DFT results

[r²SCAN] Cu₄Zn (space group C2/m): heat of formation = -0.05 eV atom⁻¹
[r²SCAN] Nb4Ir5Ga (space group Pmmm): heat of formation = -0.55 eV atom⁻¹
[r²SCAN] TiCu₈ (space group I4/mmm): heat of formation = 0.03 eV atom⁻¹
[r²SCAN] Ag₂CuMgCl₆ (space group P1): heat of formation = -1.08 eV atom⁻¹
[r²SCAN] LuPdGe (space group Imm2): heat of formation = -0.99 eV atom⁻¹
[r²SCAN+U] FeF₂ (space group Pbcn): heat of formation = -2.51 eV atom⁻¹ [experiment: FeF2 (P42/mnm): formation enthalpy -711.3 kJ/mol (298 K)]
[r²SCAN] Ti₈MoGa₂ (space group Immm): heat of formation = -0.20 eV atom⁻¹
[r²SCAN] BaPuO₄(OH)·H₂O (space group P1̄): heat of formation = -2.07 eV atom⁻¹
[r²SCAN] Sr5Al3F19 (space group I4/m): heat of formation = -4.08 eV atom⁻¹
[r²SCAN] Sc2MgCoC (space group P4/mmm): heat of formation = -0.27 eV atom⁻¹
[r²SCAN] ScPdB₄ (space group Pbam): heat of formation = -0.44 eV atom⁻¹
[r²SCAN] Y₂Pt₃ZnGa₄ (space group P4̄m2): heat of formation = -0.93 eV atom⁻¹
[r²SCAN] CuAu₆Ge (space group I4/mmm): heat of formation = 0.06 eV atom⁻¹
[r²SCAN+rVV10] La6YSe8 (space group Fm-3m): heat of formation = -2.27 eV atom⁻¹
[r²SCAN] Sr₂CaPt₉ (space group R3̄m): heat of formation = -0.77 eV atom⁻¹
[r²SCAN] Sr₄PtIn (space group C2/c): heat of formation = -0.52 eV atom⁻¹
[r²SCAN] YMg₂Zn (space group Cmcm): heat of formation = -0.21 eV atom⁻¹
[r²SCAN] AgScO2 (space group P63/mmc): heat of formation = -2.50 eV atom⁻¹
[r²SCAN] Sr₄MgZn₂ (space group R3̄m): heat of formation = -0.06 eV atom⁻¹
[r²SCAN] Ca₃SeS₂ (space group Immm): heat of formation = -2.41 eV atom⁻¹
[r²SCAN+rVV10] KNiPaTe₃ (space group P2₁/m): heat of formation = -0.89 eV atom⁻¹
[r²SCAN] Sc₃Cu₂Zn₇ (space group R3̄m): heat of formation = -0.32 eV atom⁻¹
[r²SCAN+rVV10] Rb₃Ce₃HfS₈ (space group R3̄m): heat of formation = -2.05 eV atom⁻¹
[r²SCAN] LaPdPt₂ (space group P4/mmm): heat of formation = -0.89 eV atom⁻¹
[r²SCAN+rVV10] LaAlTe₂ (space group Pm): heat of formation = -1.23 eV atom⁻¹
[r²SCAN] ordered Hf₀.₅Zr₀.₅N (space group P4/mmm): heat of formation = -1.91 eV atom⁻¹
[r²SCAN] Pd2TiIn (space group P4/mmm): heat of formation = -0.60 eV atom⁻¹
[r²SCAN+rVV10] C₁₆H₁₃ClO₃ (space group P1̄): heat of formation = -0.17 eV atom⁻¹
[r²SCAN] MoRh₂Cu (space group I4/mmm): heat of formation = -0.14 eV atom⁻¹
[r²SCAN+rVV10] PuP₂O₆F₂ (space group C2/m): heat of formation = -2.88 eV atom⁻¹
[r²SCAN] AgCdGaF₆ (space group P3̄1c): heat of formation = -2.36 eV atom⁻¹
[r²SCAN] Ta3V3Ir2 (space group Pmm2): heat of formation = -0.48 eV atom⁻¹